Calculated properties

Q: What does r2SCAN+D3(BJ)-ATM give for the CaCuAl (100) surface in Pnma (3.5 Å thin film) (remark: doubtful)?
A: The near-Fermi-level density of states (DOS, window half-width ≈ 0.2 eV) is 0.526 states/eV per atom.

Task: estimate the r2SCAN+SOC result for the Ta4N5 (100) surface in I4/m (13.6 Å thin film).
Answer: near-Fermi-level density of states (DOS, window half-width ≈ 0.2 eV) 0.272 states/eV per atom

Q: What does DFT-r2SCAN give for the V2NiSi2 (001) surface in C2/m (22.8 Å thin film)?
A: The near-Fermi-level density of states (DOS, window half-width ≈ 0.2 eV) is 0.620 states/eV per atom.

Task: estimate the DFT-PBEsol result for the Rh2In2Sn (101) surface in P4/mbm (11.4 Å thin film).
Answer: near-Fermi-level density of states (DOS, window half-width ≈ 0.2 eV) 0.552 states/eV per atom